HSE06 on r²SCAN+rVV10 geometries gives free-standing Al2O3(001) (θ parent phase, C2/m, thickness of 6 cation layers) (Miller indices referred to a 11.8 × 2.9 × 5.6 Å cell, clean surface) (remark: not checked against measurements; it may have no barrier to the lower form; only metastable; the k-mesh can miss a band edge) an electron affinity (from the bulk band edge, mean of both faces) of 2.33 eV.

r²SCAN+rVV10 predicts that a freestanding ZrO2 membrane with (101) faces and 8 cation layers, derived from the polar oIII polymorph (Pca2_1) (polarization along c, fluorine substituted for oxygen 2:1 on both surfaces, 3 O replaced per surface per 37 Å² cell) (remark: not checked against measurements; it may have no barrier to the lower form; only metastable; the k-mesh can miss a band edge) has an electron affinity (from the bulk band edge, polarization's positive face) of 4.47 eV and an electron affinity (from the bulk band edge, polarization's negative face) of 5.51 eV.

one-shot HSE06 on r²SCAN+rVV10 orbitals and geometries gives a free-standing (111) slab of monoclinic (P21/c) HfO2 with 5 cation layers (each face with 1 extra O in peroxide form per 49 Å² surface cell) (remark: not checked against measurements; the k-mesh can miss a band edge) an electron affinity (from the bulk band edge, mean of both faces) of 2.57 eV.

one-shot HSE06 on r²SCAN+rVV10 orbitals and geometries predicts that a free-standing (100) slab of monoclinic (P21/c) Hf0.5Zr0.5O2 with 6 cation layers (Hf and Zr on alternate atomic planes, top and bottom surfaces each with 2 × (2 F in place of one O) per 27 Å² cell) (remark: not checked against measurements; the k-mesh can miss a band edge) has an electron affinity (from the bulk band edge, mean of both faces) of 2.92 eV.

one-shot HSE06 on r²SCAN+rVV10 orbitals and geometries predicts that an unsupported (-201) thin film of β-phase (C2/m) Ga2O3 with a thickness of 6 cation layers (hkl for a 12.2 × 3.0 × 5.8 Å cell, ε_biax = -2%, bare) (remark: not checked against measurements; the k-mesh can miss a band edge) has an electron affinity (from the bulk band edge, mean of both faces) of 4.97 eV.

one-shot HSE06 on r²SCAN+rVV10 orbitals and geometries predicts that a free-standing (112)-oriented anatase TiO2 film (I41/amd, 10 cation layers thick) (bare surfaces) (remark: not checked against measurements; one-shot gaps come out too wide in this compound; the k-mesh can miss a band edge) has an electron affinity (from the bulk band edge, mean of both faces) of 4.81 eV.

r²SCAN+rVV10 predicts that a (100)-cut slab of B1-MgO (Fm-3m) with 8 cationic layers and vacuum on both sides (2×2 surface unit cell, area 35 Å², HF adsorbed on both sides, 4 on each) (remark: not checked against measurements; it may have no barrier to the lower form; sensitive to the arrangement of H; only metastable; the k-mesh can miss a band edge) has an electron affinity (from the bulk band edge, face with the higher vacuum level) of 2.97 eV and an electron affinity (from the bulk band edge, face with the lower vacuum level) of 0.60 eV.